## PbO$_2$ (I4$_1$/amd), (100) in-plane biaxial strain of +3%
HSEsol results
strain energy: 17.93 meV/atom
mean biaxial stress (tension positive): 5.788 GPa

## Ti$_4$Si$_3$Ge (P2/m), +1.5% [100] uniaxial strain
PET-OMAD-S (machine-learned potential) results
strain energy: 0.256 meV/atom
σ$_{uniaxial}$ (tensile > 0): 0.488 GPa